First-principles data

| compound | system | functional | remark | quadrupole coupling C_Q of ¹¹⁵In [MHz] |
|---|---|---|---|---|
| amorphous InGaZnO$_{4}$ generated with a cooling rate of 3 K/ps | In atom (bonded to 5 O; to 6 O without the defect; 2.48 Å from the defect) at an O vacancy (charge +2; the missing O was bonded to 2 In and 1 Ga; nearest metals In at 2.5 Å, In at 2.6 Å, Ga at 2.6 Å, Ga at 3.2 Å and Zn at 3.2 Å) | LAK on r2SCAN geometries | such values missed their lab check, which had only other elements; a learned potential made the glass | -252 |